indium zinc oxide (amorphous, 1 In per 3 Zn), O atom (bonded to 1 In and 3 Zn; 2.56 Å from the defect) at an O vacancy with one H 2.2 Å away (charge -1; as H on metal; the missing O was bonded to 1 In and 3 Zn; the metals nearest to the vacant site are Zn at 1.6 Å, In at 1.9 Å, Zn at 2.1 Å, Zn at 2.2 Å and Zn at 3.2 Å) | LAK on r2SCAN geometries (remark: such values missed their lab check; a learned potential made the glass; the structure isn't a minimum in HSE06; it may ionize in a larger cell; metals trap two of the electrons, and in HSE06 such forms are almost never as stable as charge +1; the sign means little, as η is near 1) | ¹⁷O quadrupolar coupling constant C_Q: 1.76 MHz
indium zinc oxide (amorphous, 5 In per 1 Zn), O atom (of a hydroxyl; neighbours Zn at 2.02 Å (which has 4 O), In at 2.18 Å (6 O), In at 2.37 Å (6 O); H at 0.992 Å; 0.99 Å from the defect) at interstitial H (charge +1; as a hydroxyl; nearest metals Zn at 2.4 Å, In at 2.6 Å, In at 2.7 Å, In at 3.0 Å and In at 3.1 Å) | r²SCAN (remark: such values missed their lab check; a learned potential made the glass) | ¹⁷O quadrupolar coupling constant C_Q: -4.64 MHz | electric field gradient asymmetry parameter: 0.57
amorphous In-Ga oxide (In:Ga = 1:2), O atom (bonded to 1 In and 2 Ga at 1.85 to 2.14 Å), defect-free, quenched sample 3 | r²SCAN (remark: such values missed their lab check; a learned potential made the glass) | ¹⁷O quadrupolar coupling constant C_Q: 4.30 MHz | electric field gradient asymmetry parameter: 0.80
amorphous indium gallium zinc oxide with an atomic ratio of In:Ga:Zn = 3:2:1, O atom (bonded to 3 In and 1 Ga; 2.93 Å from the defect) at an O vacancy (charge 0; the missing O was bonded to 1 In and 2 Ga; nearest metals In at 1.7 Å, Ga at 1.8 Å, Ga at 2.6 Å, Ga at 3.1 Å and In at 3.8 Å) | r²SCAN (remark: such values missed their lab check; a learned potential made the glass; the sign means little, as η is near 1) | ¹⁷O quadrupolar coupling constant C_Q: 1.95 MHz | electric field gradient asymmetry parameter: 1
indium zinc oxide (amorphous, 1 In per 2 Zn), O atom (bonded to 1 In and 3 Zn at 1.97 to 2.05 Å), non-defective cell, melt-quench realization 5 | HSE06 on r2SCAN geometries (remark: such values missed their lab check; a learned potential made the glass) | ¹⁷O quadrupolar coupling constant C_Q: -3.31 MHz
gallium zinc oxide (amorphous, 1 Ga per 5 Zn), O atom (bonded to 1 Ga and 3 Zn; 3.23 Å from the defect) at an O vacancy holding two H (charge 0; as two H on metals; the missing O was bonded to 1 Ga and 3 Zn; nearest metals Ga at 1.8 Å, Zn at 2.0 Å, Zn at 2.7 Å, Zn at 2.8 Å and Zn at 3.1 Å) | LAK on r2SCAN geometries (remark: such values missed their lab check; a learned potential made the glass) | ¹⁷O quadrupolar coupling constant C_Q: 3.36 MHz
amorphous indium gallium zinc oxide with an atomic ratio of In:Ga:Zn = 2:1:2, O atom (bonded to 2 In, 1 Ga and 1 Zn; 3.93 Å from the defect) at an O vacancy (charge +2; the missing O was bonded to 2 In and 1 Zn; nearest metals In at 2.3 Å, Zn at 2.6 Å, Zn at 2.8 Å, In at 2.9 Å and Zn at 3.2 Å) | r²SCAN (remark: such values missed their lab check; a learned potential made the glass) | ¹⁷O quadrupolar coupling constant C_Q: -1.68 MHz | electric field gradient asymmetry parameter: 0.33
amorphous indium gallium zinc oxide with an atomic ratio of In:Ga:Zn = 1:1:4, O atom (bonded to 1 In and 3 Zn; 3.58 Å from the defect) at interstitial H (charge -1; as H on metal; nearest metals Zn at 1.9 Å, In at 1.9 Å, Zn at 2.2 Å, Zn at 2.5 Å and Zn at 3.2 Å) | r²SCAN (remark: such values missed their lab check; a learned potential made the glass; usually not the lowest form at this charge; includes a lasting rearrangement of the glass; the sign means little, as η is near 1) | ¹⁷O quadrupolar coupling constant C_Q: 2.51 MHz | electric field gradient asymmetry parameter: 0.99